r²SCAN+rVV10 predicts that an inhibitor layer of imidazole (bound by imidazole + OH* → C3H3N2* + H2O) on amorphous HfO2 with 6.7 OH per nm² (1.19 nm² cell, 0.8 molecules per nm²) (remark: one patch of a glass that a learned potential made) has a mean N–Hf bond distance between adsorbate and surface of 2.19 angstrom, an average Bader charge on each molecule's largest adsorbed fragment of -0.73 e and a supercell dipole moment change from the uninhibited surface, positive when the positive end points to the vacuum of -0.26 e Å.